Calculated properties

[PBEsol] monoclinic YScSi₂O₇ (C2), +1.2% biaxial strain in the (001) plane: lowest q = 0 optical phonon frequency ν_opt (minus sign if imaginary) = 120.9 cm^-1, average high-frequency dielectric constant = 3.467, polarization-averaged long-wavelength refractive index = 1.862
[rev-vdW-DF2] MoVP2I2 (P-6m2), at 1 GPa: calculated band gap Eg = 0.00 eV